Computed values

Formula; System; Functional; Remark; Defect level (+1/0) above EV of silicon [eV]
interstitial hydrogen near the Si(001)/SiO2 interface (model 2); 7.3 Å from interface 1 into the Si, q = +1: bonded to 2 Si, q = -1: bonded to 1 Si; HISS; "one site in one model; a metastable level in HSE06; the same calculation in HSE06 missed its lab check"; 1.21